Computed values

Q: What does r2SCAN+rVV10 give for Ga2MgSe4 (space group I-42m)?
A: The Ga 4s orbital occupancy per atom is 1.0, the occupied Ga 4s band centre relative to the VBM is -7.00 eV, the Ga 4p orbital occupancy per atom is 1.7, the Se 4p orbital occupancy per atom is 4.7 and the occupied Se 4p band centre relative to the VBM is -2.21 eV.

Task: estimate the HSE06 hybrid DFT result for C11H11NO5Zn (space group P-1).
Answer: computed E_gap 4.5 eV